Compound & Space group & Theory & Result & measured \\
\hline
AcSnGe & Cmcm & r²SCAN & density 7.72 g/cm³; energy above the convex hull of competing phases 17 meV atom⁻¹; cohesive energy E_c 4.22 eV atom⁻¹; density of states at the Fermi energy 0.55 per eV per atom & - \\
ScPd4PtH4 & Cmmm & GGA-PBEsol & density 10.98 g/cm³; density of states at the Fermi energy 0.20 per eV per atom & - \\
SbTe3 & R-3m & r2SCAN+rVV10 & density 6.31 g/cm³; energy above the convex hull of competing phases 24 meV atom⁻¹; cohesive energy E_c 2.61 eV atom⁻¹ & - \\
wurtzite ZnO & - & r²SCAN & density 5.72 g/cm³; energy above the convex hull of competing phases -971 meV atom⁻¹; cohesive energy E_c 3.79 eV atom⁻¹ & density = 5.67 g/cm³ (zincite), cohesive energy = 3.773 eV per atom \\
Ta5As4 & I4/m & r²SCAN & density 12.00 g/cm³; energy above the convex hull of competing phases -13 meV atom⁻¹; cohesive energy E_c 6.29 eV atom⁻¹; density of states at the Fermi energy 0.29 per eV per atom & - \\
BiTe2 & P-3m1 & r²SCAN & density 7.57 g/cm³; energy above the convex hull of competing phases 142 meV atom⁻¹; cohesive energy E_c 2.36 eV atom⁻¹; density of states at the Fermi energy 0.74 per eV per atom & - \\
KIn4 & I4/mmm & r²SCAN & density 5.52 g/cm³; energy above the convex hull of competing phases -40 meV atom⁻¹; cohesive energy E_c 2.34 eV atom⁻¹; density of states at the Fermi energy 0.24 per eV per atom & - \\
Sc2Cd6SnC & R3m & r²SCAN & density 7.10 g/cm³; energy above the convex hull of competing phases 83 meV atom⁻¹; cohesive energy E_c 2.77 eV atom⁻¹; density of states at the Fermi energy 0.42 per eV per atom & - \\
SrSi2 & P6/mmm & r²SCAN & density 3.50 g/cm³; energy above the convex hull of competing phases 65 meV atom⁻¹; cohesive energy E_c 4.07 eV atom⁻¹; density of states at the Fermi energy 0.58 per eV per atom & SrSi2 (cubic, P4332): density = 3.45 g/cm³ (about 1.5 wt% Ca impurity, X-ray density) \\
RhIrO4 & Pmn21 & r²SCAN & density 9.47 g/cm³; energy above the convex hull of competing phases 13 meV atom⁻¹; cohesive energy E_c 4.95 eV atom⁻¹; density of states at the Fermi energy 0.51 per eV per atom & - \\
MoC & I41md & r²SCAN & density 8.67 g/cm³; energy above the convex hull of competing phases 22 meV atom⁻¹; cohesive energy E_c 6.76 eV atom⁻¹; density of states at the Fermi energy 0.14 per eV per atom & MoC (phase not stated): density = 8.78 g/cm³ (293 K, theoretical, from lattice parameters) \\
TlReO4 & Pnma & r²SCAN & density 6.82 g/cm³; energy above the convex hull of competing phases 22 meV atom⁻¹; cohesive energy E_c 5.14 eV atom⁻¹ & TlReO4 (phase not stated): density = 6.89 g/cm³ \\
Ca6NiGe & Amm2 & r²SCAN & density 2.42 g/cm³; cohesive energy E_c 2.83 eV atom⁻¹ & - \\
Ga4GeS4 & I-4 & r²SCAN & density 3.98 g/cm³; energy above the convex hull of competing phases 29 meV atom⁻¹; cohesive energy E_c 3.67 eV atom⁻¹ & - \\
NaOH & Pbcm & r²SCAN & density 2.34 g/cm³; energy above the convex hull of competing phases -135 meV atom⁻¹; cohesive energy E_c 3.52 eV atom⁻¹ & NaOH (Cmcm): density = 2.03 g/cm³, cohesive energy = 999.75 kJ/mol, or 3.4539 eV per atom (298 K) \\
Pb2Si5N8 & Pmn21 & r²SCAN & density 5.98 g/cm³; energy above the convex hull of competing phases 73 meV atom⁻¹; cohesive energy E_c 5.41 eV atom⁻¹ & - \\
Li9Y & R-3m & r²SCAN & density 1.07 g/cm³; cohesive energy E_c 1.79 eV atom⁻¹ & - \\
K2SiP2 & Ibam & r2SCAN+rVV10 & density 2.10 g/cm³; energy above the convex hull of competing phases -104 meV atom⁻¹; cohesive energy E_c 3.36 eV atom⁻¹ & - \\
AlAsO4 & I-4 & r²SCAN & density 2.82 g/cm³; energy above the convex hull of competing phases 13 meV atom⁻¹; cohesive energy E_c 5.13 eV atom⁻¹ & AlAsO4 (trigonal, P3121): density = 3.36 g/cm³ (293 K, X-ray density) \\
BaPbBr3Cl & Pmc21 & r²SCAN & density 5.43 g/cm³; cohesive energy E_c 3.59 eV atom⁻¹ & - \\
Ag3AsS3 & R3c & r²SCAN & density 5.41 g/cm³; energy above the convex hull of competing phases -6 meV atom⁻¹; cohesive energy E_c 3.07 eV atom⁻¹ & density = 5.49 g/cm³ (trigonal) \\
HfNbP & Pnma & r²SCAN & density 10.00 g/cm³; energy above the convex hull of competing phases -86 meV atom⁻¹; cohesive energy E_c 6.52 eV atom⁻¹; density of states at the Fermi energy 0.45 per eV per atom & - \\
TiTaH7As4O18 & P1 & r²SCAN & density 4.01 g/cm³; energy above the convex hull of competing phases 35 meV atom⁻¹; cohesive energy E_c 4.53 eV atom⁻¹ & - \\
NaBC4O8 & Cmcm & r²SCAN & density 2.15 g/cm³; energy above the convex hull of competing phases 80 meV atom⁻¹; cohesive energy E_c 5.84 eV atom⁻¹ & - \\
BeCrO4 & P3121 & r²SCAN & density 2.72 g/cm³; energy above the convex hull of competing phases -13 meV atom⁻¹; cohesive energy E_c 5.23 eV atom⁻¹ & - \\
Ca2PtTiO6 & P21/c & r²SCAN & density 6.13 g/cm³; energy above the convex hull of competing phases 23 meV atom⁻¹; cohesive energy E_c 5.75 eV atom⁻¹ & - \\
YTiGeH & I4/mmm & r²SCAN & density 5.44 g/cm³; energy above the convex hull of competing phases 14 meV atom⁻¹; cohesive energy E_c 4.57 eV atom⁻¹; density of states at the Fermi energy 0.24 per eV per atom & - \\
GaAlSe3 & Cc & r2SCAN+rVV10 & density 4.50 g/cm³; energy above the convex hull of competing phases 2 meV atom⁻¹; cohesive energy E_c 3.82 eV atom⁻¹ & - \\
KBr3 & Pnma & r2SCAN+rVV10 & density 3.67 g/cm³; energy above the convex hull of competing phases -43 meV atom⁻¹; cohesive energy E_c 2.38 eV atom⁻¹ & - \\
ordered Hf0.5Zr0.5Tc2 & F-43m & GGA-PBEsol & density 11.08 g/cm³; density of states at the Fermi energy 1.20 per eV per atom & - \\
CsCo2P2 & I4/mmm & r²SCAN & density 5.24 g/cm³; energy above the convex hull of competing phases -71 meV atom⁻¹; cohesive energy E_c 3.95 eV atom⁻¹; density of states at the Fermi energy 0.38 per eV per atom & - \\
NaBaCuO3 & P2/m & r2SCAN+rVV10 & density 4.82 g/cm³; cohesive energy E_c 4.39 eV atom⁻¹ & - \\